First-principles data

r²SCAN gives Ba$_3$ZrTa$_4$O$_{15}$ in #127 an electrons per atom (filled shells, O 2p) of 5.0 and a band centre from the valence band top (filled shells, O 2p) of -2.49 eV.
r²SCAN gives tetragonal Heusler Pt$_2$MnGa an electrons per atom (filled shells, Ga 4p) of 2.5 and a band centre from the Fermi level (filled shells, Ga 4p) of -4.64 eV.
r2SCAN+U predicts that Sr3FeSb2O9 in C2/m has an electrons per atom (filled shells, O 2p) of 5.2 and a band centre from the Fermi level (filled shells, O 2p) of -4.31 eV.
r²SCAN predicts that Sr$_3$EuIrO$_6$ in #167 has an electrons per atom (filled shells, O 2p) of 5.1 and a band centre from the valence band top (filled shells, O 2p) of -3.49 eV.
r²SCAN gives LaMgPt$_2$Si$_2$ in #164 an electrons per atom (filled shells, Si 3p) of 3.1 and a band centre from the Fermi level (filled shells, Si 3p) of -3.51 eV.
r²SCAN gives Ca$_2$Rh$_4$CuAs$_3$ in #115 an electrons per atom (filled shells, Rh 4d) of 8.4, a band centre from the Fermi level (filled shells, Rh 4d) of -2.82 eV, an electrons per atom (filled shells, Cu 3d) of 9.7, a band centre from the Fermi level (filled shells, Cu 3d) of -2.80 eV, an electrons per atom (filled shells, As 4s) of 1.6 and a band centre from the Fermi level (filled shells, As 4s) of -12.13 eV.
r2SCAN+rVV10 predicts that AuSn$_2$Sb in #160 has an electrons per atom (filled shells, Au 5d) of 9.6, a band centre from the Fermi level (filled shells, Au 5d) of -4.92 eV, an electrons per atom (filled shells, Sn 5s) of 1.7, a band centre from the Fermi level (filled shells, Sn 5s) of -6.86 eV, an electrons per atom (filled shells, Sn 5p) of 2.4 and a band centre from the Fermi level (filled shells, Sn 5p) of -3.45 eV.
r²SCAN gives Mg2NbPt3 in P4/mmm an electrons per atom (filled shells, Nb 4d) of 4.2, a band centre from the Fermi level (filled shells, Nb 4d) of -2.71 eV, an electrons per atom (filled shells, Pt 5d) of 9.2 and a band centre from the Fermi level (filled shells, Pt 5d) of -3.74 eV.
r²SCAN predicts that Ti$_5$Co$_4$Rh in #123 has an electrons per atom (filled shells, Ti 3d) of 2.9, a band centre from the Fermi level (filled shells, Ti 3d) of -2.43 eV, an electrons per atom (filled shells, Co 3d) of 7.8, a band centre from the Fermi level (filled shells, Co 3d) of -2.71 eV, an electrons per atom (filled shells, Rh 4d) of 8.3 and a band centre from the Fermi level (filled shells, Rh 4d) of -3.66 eV.
r²SCAN predicts that ZrPdPt4 in Cmcm has an electrons per atom (filled shells, Zr 4d) of 2.9, a band centre from the Fermi level (filled shells, Zr 4d) of -3.45 eV, an electrons per atom (filled shells, Pd 4d) of 9.3, a band centre from the Fermi level (filled shells, Pd 4d) of -2.83 eV, an electrons per atom (filled shells, Pt 5d) of 9.0 and a band centre from the Fermi level (filled shells, Pt 5d) of -3.34 eV.
r2SCAN+rVV10 predicts that BaCu$_2$Te$_2$ in #139 has an electrons per atom (filled shells, Ba 5p) of 6.0, a band centre from the valence band top (filled shells, Ba 5p) of -14.30 eV, an electrons per atom (filled shells, Cu 3d) of 9.9, a band centre from the valence band top (filled shells, Cu 3d) of -2.52 eV, an electrons per atom (filled shells, Te 5s) of 1.8 and a band centre from the valence band top (filled shells, Te 5s) of -11.78 eV.
r²SCAN predicts that Cr$_2$Ir$_3$B$_5$ in #44 has an electrons per atom (filled shells, Cr 3d) of 5.0, a band centre from the Fermi level (filled shells, Cr 3d) of -2.61 eV, an electrons per atom (filled shells, Ir 5d) of 7.8, a band centre from the Fermi level (filled shells, Ir 5d) of -3.92 eV, an electrons per atom (filled shells, B 2p) of 2.5 and a band centre from the Fermi level (filled shells, B 2p) of -5.17 eV.
r²SCAN predicts that BaIr$_2$AsP in #107 has an electrons per atom (filled shells, As 4p) of 3.8, a band centre from the Fermi level (filled shells, As 4p) of -4.71 eV, an electrons per atom (filled shells, P 3p) of 3.7 and a band centre from the Fermi level (filled shells, P 3p) of -5.14 eV.
r²SCAN predicts that RaNb$_2$Xe$_5$F$_{22}$ in #69 has an electrons per atom (filled shells, Nb 4d) of 2.2, a band centre from the valence band top (filled shells, Nb 4d) of -4.16 eV, an electrons per atom (filled shells, Xe 5p) of 4.6, a band centre from the valence band top (filled shells, Xe 5p) of -2.26 eV, an electrons per atom (filled shells, F 2p) of 5.5 and a band centre from the valence band top (filled shells, F 2p) of -2.54 eV.
r²SCAN predicts that RbNa3Cu2As2 in Pm has an electrons per atom (filled shells, As 4p) of 4.6 and a band centre from the valence band top (filled shells, As 4p) of -1.78 eV.
r²SCAN predicts that Ce2AgS4 in Fdd2 has an electrons per atom (filled shells, Ag 4d) of 9.7, a band centre from the Fermi level (filled shells, Ag 4d) of -4.24 eV, an electrons per atom (filled shells, Ce 5d) of 1.9, an electrons per atom (filled shells, Ce 4f) of 1.1, a band centre from the Fermi level (filled shells, Ce 4f) of -0.82 eV and an electrons per atom (filled shells, S 3p) of 4.6.
r2SCAN+U+rVV10 predicts that Cs3Co2Cl8 in R-3m has an electrons per atom (filled shells, Cs 5p) of 6.0, a band centre from the Fermi level (filled shells, Cs 5p) of -6.51 eV, an electrons per atom (filled shells, Co 3d) of 7.1, a band centre from the Fermi level (filled shells, Co 3d) of -3.76 eV, an electrons per atom (filled shells, Cl 3p) of 5.6 and a band centre from the Fermi level (filled shells, Cl 3p) of -1.84 eV.
r²SCAN predicts that La$_3$AsO$_7$ in #63 has an electrons per atom (filled shells, La 5d) of 1.1, a band centre from the valence band top (filled shells, La 5d) of -2.22 eV, an electrons per atom (filled shells, La 4f) of 0.2, a band centre from the valence band top (filled shells, La 4f) of -1.28 eV, an electrons per atom (filled shells, As 4s) of 0.8 and a band centre from the valence band top (filled shells, As 4s) of -8.64 eV.
r2SCAN+rVV10 predicts that C5H4LiNO3S in P-1 has an electrons per atom (filled shells, H 1s) of 0.7, a band centre from the valence band top (filled shells, H 1s) of -5.23 eV, an electrons per atom (filled shells, S 3p) of 1.5 and a band centre from the valence band top (filled shells, S 3p) of -6.31 eV.
r²SCAN gives Ag2Au2Sb in P4/mbm an electrons per atom (filled shells, Ag 4d) of 9.9, a band centre from the Fermi level (filled shells, Ag 4d) of -4.52 eV, an electrons per atom (filled shells, Au 5d) of 9.8, a band centre from the Fermi level (filled shells, Au 5d) of -4.35 eV, an electrons per atom (filled shells, Sb 5s) of 1.9 and a band centre from the Fermi level (filled shells, Sb 5s) of -9.24 eV.
r²SCAN gives La$_2$Mg$_2$Ru in #139 an electrons per atom (filled shells, La 5d) of 2.4, a band centre from the Fermi level (filled shells, La 5d) of -1.87 eV, an electrons per atom (filled shells, La 4f) of 0.2, a band centre from the Fermi level (filled shells, La 4f) of -1.47 eV, an electrons per atom (filled shells, Ru 4d) of 7.4 and a band centre from the Fermi level (filled shells, Ru 4d) of -1.92 eV.
r²SCAN predicts that W3Ir2N in P4132 has an electrons per atom (filled shells, W 5d) of 4.8, a band centre from the Fermi level (filled shells, W 5d) of -3.54 eV, an electrons per atom (filled shells, Ir 5d) of 7.8, a band centre from the Fermi level (filled shells, Ir 5d) of -3.86 eV, an electrons per atom (filled shells, N 2p) of 4.1 and a band centre from the Fermi level (filled shells, N 2p) of -6.73 eV.
r²SCAN gives Y$_6$MgIn$_5$ in #65 an electrons per atom (filled shells, Y 4d) of 2.2, a band centre from the Fermi level (filled shells, Y 4d) of -1.84 eV, an electrons per atom (filled shells, In 5s) of 1.2, a band centre from the Fermi level (filled shells, In 5s) of -5.90 eV, an electrons per atom (filled shells, In 5p) of 2.3 and a band centre from the Fermi level (filled shells, In 5p) of -2.12 eV.
r²SCAN predicts that Hf$_3$ZrSn$_2$C$_2$ in #156 has an electrons per atom (filled shells, Hf 5d) of 3.0, an electrons per atom (filled shells, Zr 4d) of 3.0, a band centre from the Fermi level (filled shells, Zr 4d) of -2.85 eV, an electrons per atom (filled shells, Sn 5s) of 1.4, a band centre from the Fermi level (filled shells, Sn 5s) of -7.84 eV and an electrons per atom (filled shells, Sn 5p) of 2.8.
r2SCAN+rVV10 predicts that α-Ti(HPO$_4$)$_2$·H$_2$O has an electrons per atom (filled shells, Ti 3d) of 1.9, a band centre from the valence band top (filled shells, Ti 3d) of -3.65 eV, an electrons per atom (filled shells, H 1s) of 0.4, a band centre from the valence band top (filled shells, H 1s) of -6.77 eV, an electrons per atom (filled shells, P 3p) of 1.0 and a band centre from the valence band top (filled shells, P 3p) of -5.04 eV.
r²SCAN predicts that La$_2$Cu$_5$Ge$_3$ in #72 has an electrons per atom (filled shells, La 5d) of 2.3, a band centre from the Fermi level (filled shells, La 5d) of -2.47 eV, an electrons per atom (filled shells, La 4f) of 0.2, a band centre from the Fermi level (filled shells, La 4f) of -1.89 eV, an electrons per atom (filled shells, Cu 3d) of 9.7 and a band centre from the Fermi level (filled shells, Cu 3d) of -3.12 eV.
r2SCAN+U+rVV10 predicts that Cs2CoAuI6 in Fmmm has an electrons per atom (filled shells, I 5p) of 5.5 and a band centre from the valence band top (filled shells, I 5p) of -2.02 eV.
r²SCAN predicts that Mg$_5$InAl in #15 has an electrons per atom (filled shells, In 5s) of 1.7, a band centre from the Fermi level (filled shells, In 5s) of -5.75 eV, an electrons per atom (filled shells, In 5p) of 3.5, a band centre from the Fermi level (filled shells, In 5p) of -2.60 eV, an electrons per atom (filled shells, Al 3p) of 3.4 and a band centre from the Fermi level (filled shells, Al 3p) of -2.51 eV.
r²SCAN gives Ti$_3$CN$_2$ in #71 an electrons per atom (filled shells, Ti 3d) of 2.5, a band centre from the Fermi level (filled shells, Ti 3d) of -4.02 eV, an electrons per atom (filled shells, C 2p) of 3.4, a band centre from the Fermi level (filled shells, C 2p) of -3.94 eV, an electrons per atom (filled shells, N 2p) of 4.2 and a band centre from the Fermi level (filled shells, N 2p) of -5.24 eV.
r²SCAN gives CaNiGa$_4$ in #63 an electrons per atom (filled shells, Ni 3d) of 8.9, a band centre from the Fermi level (filled shells, Ni 3d) of -2.19 eV, an electrons per atom (filled shells, Ga 4s) of 1.2, a band centre from the Fermi level (filled shells, Ga 4s) of -6.21 eV, an electrons per atom (filled shells, Ga 4p) of 2.2 and a band centre from the Fermi level (filled shells, Ga 4p) of -3.36 eV.
r2SCAN+rVV10 predicts that SrSb$_2$ in #62 has an electrons per atom (filled shells, Sb 5s) of 1.8, a band centre from the Fermi level (filled shells, Sb 5s) of -9.49 eV, an electrons per atom (filled shells, Sb 5p) of 3.8 and a band centre from the Fermi level (filled shells, Sb 5p) of -2.82 eV.
r2SCAN+rVV10 gives Ag$_2$AuGeSe$_4$ in #82 an electrons per atom (filled shells, Ag 4d) of 9.8, a band centre from the Fermi level (filled shells, Ag 4d) of -3.72 eV, an electrons per atom (filled shells, Au 5d) of 9.6, a band centre from the Fermi level (filled shells, Au 5d) of -3.58 eV, an electrons per atom (filled shells, Ge 4s) of 1.3 and a band centre from the Fermi level (filled shells, Ge 4s) of -9.84 eV.